First-principles data

Crystal & Symmetry & System & Theory & Remark & Result \\
\hline
amorphous GaZnO_x (Ga/Zn = 1/2) & - & O atom (bonded to 2 Ga and 2 Zn; 3.29 Å from the defect) at interstitial H (charge +1; as a hydroxyl; nearest metals Zn at 2.5 Å, Zn at 2.5 Å, Zn at 2.5 Å, Zn at 2.8 Å and Zn at 2.8 Å) & DFT-r2SCAN & not checked against measurements; a learned potential made the glass; without the cell's charged background, about 0.2 eV higher per unit of positive charge; with the core hole its sign may differ & O 1s binding energy shift in the initial-state approximation, relative to the O mean in the pristine film 0.32 eV; initial-state ΔBE(O 1s) vs. the same atom without the defect 0.37 eV \\
hydroxylated (-111)-oriented monoclinic ZrO2 surface with 4.5 × 10¹⁴ bridging OH/cm² & - & band of the bend of OH bonded to Hf and Zr (mixed with the bend of OH bonded to Zr; the 3rd highest in wavenumber of 3 such; one mode per cell) at the reacting site after the step O-HfCl3* + H2O → O-HfCl2(OH)* + HCl (earlier: HfCl4 binds at O-H and loses Cl as HCl), cell area 1.3 nm² & r2SCAN+rVV10 & the product may have lower forms & fraction of the band's vibrational character from the assigned motion 52 % \\
amorphous In-Ga oxide (In:Ga = 1:2) & - & O atom (bonded to 1 In and 2 Ga; 3.19 Å from the defect) at an O vacancy (charge 0; the missing O was bonded to 2 Ga; nearest metals Ga at 1.6 Å, Ga at 1.7 Å, Ga at 2.6 Å, In at 3.3 Å and In at 3.5 Å) & DFT-r2SCAN & not checked against measurements; a learned potential made the glass; with the core hole its sign may differ & O 1s binding energy shift in the initial-state approximation, relative to the O mean in the pristine film 0.52 eV; initial-state ΔBE(O 1s) vs. the same atom without the defect 0.05 eV \\
(2×1) Si(100) with H on every dimer atom, one each & - & etch step (*Si)2SiBr2 + Br(g) → (*Si)SiBr3 + *Si• (Br• breaking the Si-Si back bond; once the site has reacted with 1 HBr), 1.18 nm² surface cell & r2SCAN+rVV10 & this method missed its lab check on barriers; a barrierless path may exist; a structure isn't fully relaxed; its electronic state is in doubt; semilocal DFT tends to lower or remove radicals' barriers; the path was followed in a higher electronic state; without the halogen atom's spin-orbit coupling & energy of the transition state relative to the isolated reactants -1.07 eV \\
amorphous InZnO_x (In/Zn = 1/3) & - & O atom (bonded to 1 In and 3 Zn; 3.51 Å from the defect) at an O vacancy holding one H (charge -1; as H on metal; the missing O was bonded to 1 In and 3 Zn; nearest metals Zn at 1.9 Å, Zn at 2.0 Å, Zn at 2.1 Å, In at 2.2 Å and Zn at 3.1 Å) & LAK on r2SCAN geometries & such values missed their lab check; a learned potential made the glass; it may ionize in a larger cell; metals trap two of the electrons, and in HSE06 such forms are almost never as stable as charge +1 & C_Q(¹⁷O) -1.68 MHz \\
amorphous In-Ga-Zn-O (In:Ga:Zn = 1:1:4) & - & Ga atom (bonded to 4 O at 1.85 to 1.87 Å), undefected host, quenched structure no. 6 & HSE06 on r2SCAN geometries & such values missed their lab check; a learned potential made the glass & C_Q (e²qQ/h) of ⁷¹Ga -10.3 MHz \\
gas-phase dissociative ionization e⁻ + Pt(OH)(Me-amd) → Pt(Me-amd) + OH⁺ + 2 e⁻ & - & Me-amd: N,N'-dimethylacetamidinato & PBE0-D3(BJ)//ωB97X-D3(BJ) & not checked against measurements & thermochemical reaction threshold ΔE(0 K) 17.10 eV \\
a 6-layer stack of BN in Ab Ca Ab Bc Ab Bc stacking & - & sites lettered from the bottom, anions in capitals & rev-vdW-DF2 & not checked against measurements & site-averaged electrostatic potential difference φ_2 − φ_1 (layers indexed bottom to top) -103.0 mV; site-averaged electrostatic potential difference φ_3 − φ_2 (layers indexed bottom to top) 138.1 mV; site-averaged electrostatic potential difference φ_4 − φ_3 (layers indexed bottom to top) 136.0 mV; site-averaged electrostatic potential difference φ_5 − φ_4 (layers indexed bottom to top) -132.1 mV; site-averaged electrostatic potential difference φ_6 − φ_5 (layers indexed bottom to top) 102.9 mV \\
amorphous GaZnO_x (Ga/Zn = 1/5) & - & O atom (bonded to 1 Ga and 3 Zn at 1.88 to 2.08 Å) (the lower in coupling of 2 such), undefected host, quenched structure no. 5 & DFT-r2SCAN & such values missed their lab check; a learned potential made the glass & C_Q(¹⁷O) -2.40 MHz; quadrupolar asymmetry 0.27 \\
Ta & #229 & Br–vacancy complex & DFT-r2SCAN & not checked against measurements & log10 of the vacancy-to-host-atom ratio at which half of the bromine is trapped at 100 °C -66.4; log10 of the vacancy-to-host-atom ratio at which half of the bromine is trapped at 400 °C -37.6; log10 of the vacancy-to-host-atom ratio at which half of the bromine is trapped at 800 °C -24.3 \\
interstitial-type O defect near the boundary of non-crystalline HfO2 on non-crystalline InGaZn4O7 & - & z = 4.0 Å into a-InGaZn4O7 (z = 0 at interface 2), nearest bonded atoms 1 O at q = +2 and 4 Zn at q = -2 & TASK & one site in one model; a metastable level in HSE06; the glass itself may hold the carrier; the same calculation in HSE06 missed its lab check & trap energy E_T − E_V for the 0/-1 transition, with respect to the a-InGaZn4O7 valence band 0.73 eV; trap energy E_T − E_V for the -1/-2 transition, with respect to the a-InGaZn4O7 valence band 0.63 eV \\
bare a-Al2O3 & - & etch step (*Br)(*O)(*OH)2AlBr2 → the surface without it + AlBr3(g) (AlBr3 leaving; once the site has reacted with 3 HBr), at the Al that starts bonded to O at 1.86, O at 1.92, O at 1.96, Br at 2.42, Br at 2.60 and Br at 2.65 Å, whose 1.92 Å bond breaks, whose 1.86 Å bond breaks, whose 1.96 Å bond breaks, 1.11 nm² cell & r2SCAN+rVV10 & one patch of a glass that a learned potential made & zero-point correction to the reaction energy to the separated products -0.05 eV \\
2H-WSe2 (P63/mmc) with a substitutional Mo_W density of 6.7×10²⁰ cm⁻³ (4.17% of the W sublattice) & - & bulk layered host at its undoped r2SCAN+rVV10 lattice constants, regularly spaced neutral dopants, without spin-orbit effects & r2SCAN on r2SCAN+rVV10 geometries & not checked against measurements & conduction-band velocity normalised to the undoped value, after correction for supercell folding, at the energy to which one electron per dopant would fill the band 0.97; Bloch character of the unfolded conduction band at the filling level for one electron per dopant atom 97 %; Mo contribution to the conduction band at the energy reached by filling it with one electron per dopant 8.0 %; projected weight of the undoped conduction band on the atom to be replaced, at the level one electron per dopant would reach 3.2 % \\
α-cristobalite SiO2(101) with 4.9 NH2 per nm² & - & etch step (*O)3SiF + HF(g) + NH3(g) → (*O)2SiF2 + *OH + NH3(g) (HF breaking the Si-O back bond, with NH3 as the proton's relay), 1.63 nm² cell & RPBE//r2SCAN+rVV10 & not checked against measurements; the surface is metastable, as it has a lower form & co-adsorption energy of the two reactant molecules (negative if bound) -0.57 eV; E(separated products) − E(separated reactants) 0.40 eV; E(separated products) − E(separated reactants) at the best site found -0.11 eV; energy of reaction from infinitely separated reactants to surface-bound products prior to desorption 0.54 eV \\
normal As–As bond in the vicinity of the GaAs(001)/Al2O3 interface (GaAs with As termination) & - & 1.5 Å into the GaAs from interface 2, the lower As-terminated (001) face of GaAs against Al2O3, total charge +1, reaction: among the atoms of As-H-As, a step that breaks As-H, As-As and O-Al and forms As-As, As-Al and O-H & DFT-HSE06 & one path at one site in one model; an end point may not be fully relaxed; the products have a lower arrangement; not checked against measurements & reaction energy 1.91 eV \\
β-Si3N4 & - & Hf-for-Si substitution (Hf_{Si}), charge state -2, free-carrier scattering neglected, directionally averaged & r2SCAN + T-matrix and Boltzmann transport & this method missed its lab check on dopants that give free carriers; the defect's scattering is probably a little low; rough, as it's largely extrapolated to long waves; this method makes the pure crystal's conductivity far too high & lattice thermal conductivity κ_L (300 K, 1e21 defects/cm³) 15.2 W/m·K \\